Simulation summary

1. SrAuGe (space group P6₃/mmc): r2SCAN unscreened plasma frequency 4.50 eV, RMS Fermi velocity 6.37 ×10⁵ m/s, ρ·λ 18.1 ×10⁻¹⁶ Ω m², ω_p,min 2.22 eV, largest principal plasma frequency 5.28 eV, figure of merit ρλ along the optimal transport axis 14.0 ×10⁻¹⁶ Ω m²
2. Y₄GaTeSe₂ (space group P2/m): r²SCAN+rVV10 unscreened plasma frequency 3.53 eV, RMS Fermi velocity 5.50 ×10⁵ m/s, ρ·λ 23.3 ×10⁻¹⁶ Ω m², ω_p,min 3.07 eV, largest principal plasma frequency 3.82 eV, figure of merit ρλ along the optimal transport axis 18.9 ×10⁻¹⁶ Ω m²
3. BaCa₅Mg₄ (space group P4/mmm): r2SCAN unscreened plasma frequency 3.83 eV, RMS Fermi velocity 4.97 ×10⁵ m/s, ρ·λ 18.6 ×10⁻¹⁶ Ω m², ω_p,min 2.65 eV, largest principal plasma frequency 4.30 eV, figure of merit ρλ along the optimal transport axis 15.4 ×10⁻¹⁶ Ω m²
4. SrPd₂Sn₄ (space group Pnma): r2SCAN unscreened plasma frequency 3.34 eV, RMS Fermi velocity 4.96 ×10⁵ m/s, ρ·λ 23.8 ×10⁻¹⁶ Ω m², ω_p,min 2.83 eV, largest principal plasma frequency 4.05 eV, figure of merit ρλ along the optimal transport axis 17.3 ×10⁻¹⁶ Ω m²
5. V₂MoPt (space group P4/mmm): r2SCAN unscreened plasma frequency 3.54 eV, RMS Fermi velocity 2.85 ×10⁵ m/s, ρ·λ 12.6 ×10⁻¹⁶ Ω m², ω_p,min 2.95 eV, largest principal plasma frequency 3.79 eV, figure of merit ρλ along the optimal transport axis 10.8 ×10⁻¹⁶ Ω m²
6. Nb2Pd4Au3 (space group C2/m): r2SCAN unscreened plasma frequency 2.58 eV, RMS Fermi velocity 3.50 ×10⁵ m/s, ρ·λ 27.8 ×10⁻¹⁶ Ω m², ω_p,min 2.12 eV, largest principal plasma frequency 3.04 eV, figure of merit ρλ along the optimal transport axis 20.2 ×10⁻¹⁶ Ω m²
7. CaY2Ag3 (space group P4/mmm): r2SCAN unscreened plasma frequency 4.77 eV, RMS Fermi velocity 5.97 ×10⁵ m/s, ρ·λ 13.8 ×10⁻¹⁶ Ω m², ω_p,min 4.21 eV, largest principal plasma frequency 5.04 eV, figure of merit ρλ along the optimal transport axis 12.5 ×10⁻¹⁶ Ω m²
8. Sc₂CuSe (space group Cmcm): r2SCAN unscreened plasma frequency 3.10 eV, RMS Fermi velocity 3.69 ×10⁵ m/s, ρ·λ 19.5 ×10⁻¹⁶ Ω m², ω_p,min 1.84 eV, largest principal plasma frequency 3.88 eV, figure of merit ρλ along the optimal transport axis 12.8 ×10⁻¹⁶ Ω m²
9. YScAl₄ (space group F4̄3m): r2SCAN unscreened plasma frequency 3.85 eV, RMS Fermi velocity 4.36 ×10⁵ m/s, ρ·λ 15.7 ×10⁻¹⁶ Ω m²
10. Y3Ru2Au (space group P4/mmm): r2SCAN unscreened plasma frequency 4.73 eV, RMS Fermi velocity 6.07 ×10⁵ m/s, ρ·λ 14.0 ×10⁻¹⁶ Ω m², ω_p,min 3.86 eV, largest principal plasma frequency 6.11 eV, figure of merit ρλ along the optimal transport axis 8.45 ×10⁻¹⁶ Ω m²
11. Pd8AgZn2 (space group C2/m): r2SCAN unscreened plasma frequency 4.04 eV, RMS Fermi velocity 4.04 ×10⁵ m/s, ρ·λ 14.7 ×10⁻¹⁶ Ω m², ω_p,min 3.63 eV, largest principal plasma frequency 4.51 eV, figure of merit ρλ along the optimal transport axis 13.5 ×10⁻¹⁶ Ω m²
12. Y₄Rh₇P₆ (space group Im3̄m): r2SCAN unscreened plasma frequency 2.72 eV, RMS Fermi velocity 3.36 ×10⁵ m/s, ρ·λ 23.0 ×10⁻¹⁶ Ω m²
13. CoRu₃Al₄ (space group I4/mmm): r2SCAN unscreened plasma frequency 5.15 eV, RMS Fermi velocity 4.67 ×10⁵ m/s, ρ·λ 9.92 ×10⁻¹⁶ Ω m², ω_p,min 5.02 eV, largest principal plasma frequency 5.40 eV, figure of merit ρλ along the optimal transport axis 9.24 ×10⁻¹⁶ Ω m²
14. YPd₄Zn₃ (space group R3̄m): r2SCAN unscreened plasma frequency 5.67 eV, RMS Fermi velocity 6.93 ×10⁵ m/s, ρ·λ 11.1 ×10⁻¹⁶ Ω m², ω_p,min 4.34 eV, largest principal plasma frequency 6.24 eV, figure of merit ρλ along the optimal transport axis 9.37 ×10⁻¹⁶ Ω m²
15. SnVSe2 (space group P63/mmc): r2SCAN unscreened plasma frequency 3.92 eV, RMS Fermi velocity 5.66 ×10⁵ m/s, ρ·λ 24.3 ×10⁻¹⁶ Ω m², ω_p,min 1.73 eV, largest principal plasma frequency 4.64 eV, figure of merit ρλ along the optimal transport axis 19.4 ×10⁻¹⁶ Ω m²
16. PtRh₃Se₈ (space group C2/m): r²SCAN+rVV10 unscreened plasma frequency 3.93 eV, RMS Fermi velocity 5.04 ×10⁵ m/s, ρ·λ 17.7 ×10⁻¹⁶ Ω m², ω_p,min 3.24 eV, largest principal plasma frequency 4.26 eV, figure of merit ρλ along the optimal transport axis 15.6 ×10⁻¹⁶ Ω m²